Simulation summary

1. (001)-oriented tetragonal SrTiO$_3$ with a clean TiO$_2$-terminated surface, etch step CH2F2(g) → CH2F (on 1 O and 1 Ti) + F (on 1 Ti) (CH2F2 breaking its C-F bond), lateral cell area of 1.21 nm²: r²SCAN+rVV10 fluorine-carbon distance in the transition-state geometry, for the bond that breaks 2.02 Å, ω$_{imag}$ at the TS, lower bound on its absolute value 372 cm⁻¹